Crystal  Symmetry  Case  Theory  Remark  Result
gaseous SiMe(OEt)2  -  name: diethoxo(methyl)silicon  ωB97X-D3(BJ)  -  Si-C distance (center to ligand) 1.864 Å; Si-O distance (center to ligand) 1.652 Å; C-Si-O angle 106 degrees; O-Si-O angle 113 degrees
a-In-Zn-O (cation ratio In:Zn = 1:3)  -  O atom (bonded to 1 In and 3 Zn; 1.64 Å from the defect) at interstitial H (charge +1; as a hydroxyl; nearest metals Zn at 2.1 Å, Zn at 2.4 Å, In at 2.6 Å, In at 2.7 Å and Zn at 2.7 Å)  LAK on r2SCAN geometries  such values missed their lab check; a learned potential made the glass; includes a lasting rearrangement of the glass  quadrupole coupling C_Q of ¹⁷O -3.62 MHz
isolated N⁰–Sn⁰ atom pair  -  in the lowest electronic state located  scalar-relativistic r2SCAN  -  highest occupied orbital energy (1.6 Å apart) -6.69 eV; highest occupied orbital energy (1.8 Å apart) -6.10 eV
a-In-Zn-O (cation ratio In:Zn = 1:2)  -  Zn atom (with a share of the trapped electrons; neighbours O at 1.99, 2.06 and 2.18 Å; nearest metal Zn at 2.65 Å; 3.79 Å from the defect) at interstitial H (charge -1; as a hydroxyl; nearest metals Zn at 2.4 Å, In at 2.4 Å, In at 2.8 Å, Zn at 3.0 Å and In at 3.0 Å)  r2SCAN meta-GGA  such values missed their lab check; a learned potential made the glass; it may ionize in a larger cell; metals trap two of the electrons, and in HSE06 such forms are almost never as stable as charge +1  quadrupole coupling C_Q of ⁶⁷Zn -16.2 MHz; field-gradient asymmetry η 0.80
aqueous-phase conversion of [Fe(H₂O)₆]³⁺ to [Fe(C₄H₅O₄)(OH)(H₂O)₄]⁺ by uptake of C₄H₄O₄²⁻ and loss of H₂O  -  ligand, in any protonation state: succinate  PBE0-D3(BJ)/SMD//B3LYP-D4 with no outer waters  the same calculation in ωB97M-V/SMD missed its lab check; the method's mean absolute error on like measurements is 8.8 log units  log10 of the binding constant at 25 °C 28.1
Cr3Si-type Nb₃Sb  -  geometry optimized at the r²SCAN level  r2SCAN + SOC  -  mean Fermi velocity 3.51 ×10⁵ m/s
isolated Ag atom on suspended single-layer h-BN containing a V_B, strained 2% biaxially in tension  -  adsorption site, 71-atom periodic sheet  HSE06+rVV10 on r2SCAN+rVV10 geometries  -  highest filled level relative to the vacuum (on the atom's side) -6.27 eV; lowest empty level relative to the vacuum (on the atom's side) -3.81 eV
cubic Mo  Im3̄m  self-supporting film (orientation (110), thickness 1.12 nm), 5-atomic-layer slab, ordered N adsorption on the top side at a coverage of 7.1 × 10¹⁴ atoms/cm²  RPBE on rescaled r2SCAN geometries  this method missed its lab check on elements' work functions  work function (mean of the top and bottom faces) 4.87 eV
NF₃ adsorption complex on hydroxylated m-HfO₂(1̄11) (2.3 terminal OH/nm², 2.3 bridging OH/nm², 2.3 H₂O/nm²)  -  0.76 intact molecules per nm²  RPBE-D3//r2SCAN+rVV10  not checked against measurements; at best metastable, as a reacted form is lower in r2SCAN+rVV10  adsorption energy (negative if bound) -0.14 eV
the reaction SiBr3I* → SiBr3* + I* on Si-terminated Mo3Si(110)  -  -  optB88-vdW//rev-vdW-DF2  the same calculation in rev-vdW-DF2 missed its lab check; DFT didn't follow the whole path  activation barrier from the adsorbed reactant 0.02 eV; energy of the transition state relative to the gas-phase reactant -0.93 eV
InGaZnO₄ in the amorphous phase  -  In atom (bonded to 7 O; to 6 O without the defect; 2.65 Å from the defect) at interstitial H (charge -1; as a hydroxyl; nearest metals Zn at 2.5 Å, Zn at 2.6 Å, In at 2.6 Å, In at 2.8 Å and Ga at 2.9 Å)  r2SCAN meta-GGA  such values missed their lab check, which had only other elements; a learned potential made the glass; metals trap two of the electrons, and in HSE06 such forms are almost never as stable as charge +1; includes a lasting rearrangement of the glass  quadrupole coupling C_Q of ¹¹⁵In 103 MHz; field-gradient asymmetry η 0.47
Ta(NH)Cl₅* → Ta(NH)Cl₄* + Cl* on the N-terminated ε-TaN(101̄1) surface  -  -  harmonic transition-state theory on r2SCAN+rVV10//rev-vdW-DF2  the same calculation in rev-vdW-DF2 missed its lab check on barriers; a bond is so stretched that an adsorbate may be little more than its pieces  log10 of the backward rate constant in s⁻¹ (300 °C, per site at unit coverages) -11.7